crystal & symmetry & system & method & remark & result & experimental value \\
\hline
NbW2S4Te2 & Cm & - & BEEF-vdW & - & mean density of states in a window of roughly ±0.2 eV centred on EF 0.418 states/eV per atom & - \\
TiSiO4 (titanium orthosilicate) & I-4 & - & LDA & doubtful & direction-averaged hole mass mh (harmonic mean) 1.596 m_e & - \\
Mn2OsSn & F-43m & - & PET-OMat-S (machine-learned potential) & - & frequency of the lowest Γ-point optical mode (negative values denote imaginary frequencies) 148.3 cm^-1 & - \\
RbAlO2 (rubidium aluminate) & I-42d & - & MACE-MPA-0 (machine-learned potential) & - & VRH shear modulus G 30.04 GPa; Hill Young's modulus EH 78.77 GPa; C11 147.8 GPa; C12 17.32 GPa; C13 54.28 GPa; C33 84.12 GPa & - \\
PtAg5 & P-6m2 & - & PET-MAD-S 1.6 (machine-learned potential) & without LO-TO splitting & highest Γ-point phonon frequency 165 cm^-1 & - \\
GaAlN2 & P3m1 & - & GW (G₀W₀@PBE) & - & calculated electronic band gap 4.3 eV & - \\
Mg2Sc6N & Fm-3m & - & LAK & - & calculated electronic band gap 0.0 eV & - \\
MgIn4As4Se & R3m & - & GW (G₀W₀@r²SCAN) & - & calculated electronic band gap 0.5 eV & - \\
MnTeF & P3m1 & - & rVV10 & not the ground state & frequency of the lowest Γ-point optical mode (negative values denote imaginary frequencies) 104.2 cm^-1 & - \\
Pb2AlNbO6 & I4/m & - & HSE06 & - & calculated electronic band gap 3.7 eV & - \\
15R-silicon carbide & - & -1.6% [11-20] uniaxial strain & HSE06 & - & calculated electronic band gap 2.7 eV & unstrained SiC (15R, R3m): band gap = 2.99 eV (indirect, exciton gap) \\
BaWS4 & I4_1/amd & - & r²SCAN & - & frequency of the lowest Γ-point optical mode (negative values denote imaginary frequencies) -35.67 cm^-1; orientationally averaged electronic relative permittivity εr,∞ 4.311; polarization-averaged long-wavelength refractive index 2.076 & - \\